Computed values

Compound; System; Method; Activation energy of the reverse reaction from the separately adsorbed products [eV]; Ea,app (from the gas-phase reactant) [eV]; ΔEa,app (covered − clean), with gas-phase reference states [eV]
bond scission in HCOOH* to give HCO* and OH* on Ir(211) with a pre-existing CO adlayer of density 9.1 nm⁻²; supercell area of 1.09 nm²; RPBE//rev-vdW-DF2; 0.63; 2.04; 1.81